Calculated properties

HSEsol gives a (110)-oriented FePdNi₄ surface (C2/m) (t_film = 12.8 Å) a computed energy gap of 0.00 eV.
r2SCAN+SOC predicts that the (101̄0) surface of Hf₂N (dihafnium nitride) (P3̄m1) (t_film = 8.3 Å) has a density of electronic states g(E) within roughly 0.2 eV on either side of the Fermi level of 1.030 states/eV per atom.
DFT-HSE06 gives the neutral Al vacancy (next to 4 Al, 2 Mo, 6 Ni and 2 Ti) in TiMoNi₂Al₄ (Pmm2) (32-atom simulation cell) a density of electronic states g(E) within roughly 0.4 eV on either side of the Fermi level of 0.434 states/eV per atom.
DFT-r2SCAN gives Te substituting for B (site 2 of 3) in YB4 (P4/mbm) (1 in 32) an a of 7.244 Å, a c lattice constant of 4.086 Å, an average distance from the impurity site to the 3 nearest atoms of 2.107 Å and a relative variation of the volume per atom of 5.724 %.
DD-RSH-CAM gives Ge on the N site in AlN (aluminum nitride) (site fraction 1/24) a net μ_spin per cell of 1 μB and a highest spin magnetic moment among all atomic sites of 0.350 μB.
r2SCAN+D3(BJ)-ATM gives S substituting for O in reidite (ZrSiO4) (I41/a) (1 in 16) a computed largest spacing between adjacent energy levels near the Fermi level of 3.353 eV and a computed energy of the lowest unoccupied state relative to the highest occupied state of 3.353 eV. In experiments on undoped ZrSiO4 (phase not stated), the band gap is 6.5 eV (approximate).
SCAN+rVV10 gives a (010)-oriented CdSiN₂ surface (Pna2₁) (t_film = 13.3 Å) a computed minimum direct energy gap of 2.111 eV.
DFT-r2SCAN gives Zn8SSeTe6 (Pmm2) an a of 8.457 Å, a unit-cell parameter b of 8.465 Å and a c lattice constant of 5.938 Å.
DFT-HSE06 predicts that a (110)-oriented Rh₃Ni surface (Pmmm) (t_film = 10.8 Å) has a density of electronic states g(E) within roughly 0.2 eV on either side of the Fermi level of 1.035 states/eV per atom.
PET-OMAD-S (machine-learned potential) predicts that a neutral Nb-on-W antisite in ZrNbW₄ (F4̄3m) (supercell size: 24 atoms, reference: pure elements) has a ΔE_f of 0.30 eV.
DFT-r2SCAN predicts that V2Al3 (C2/m) has an a of 9.146 Å, a unit-cell parameter b of 3.379 Å, a c lattice constant of 6.425 Å and an angle β between the conventional lattice vectors a and c of 133.8 deg.
DFT-HSE06 gives Pb substituting for Sb in SrPdSb (P63/mmc) (1 in 8) a density of electronic states g(E) within roughly 0.4 eV on either side of the Fermi level of 0.476 states/eV per atom.